compound & symmetry & method & mixing enthalpy with respect to C2/m MgSbTe2Br and C2/m MgAsTe2Br [meV/atom] \\
\hline
Mg2SbAsTe4Br2 & #8 & r2SCAN & 2.145 \\